Simulation summary

Ge1 Si6 Sn1 in P-42m, No. 111 (+2.4% biaxial strain in (001), no Poisson relaxation) was studied in hybrid DFT (HSE06), where its computed smallest direct gap equals 0.794 eV. Within hybrid DFT (HSE06), cadmium indium selenide in I4/m, No. 87 is found to have a computed smallest direct gap of 1.946 eV. In experiments on CdIn2Se4 (α, P-42m), the smallest direct gap is 1.65 eV (thermoreflectance).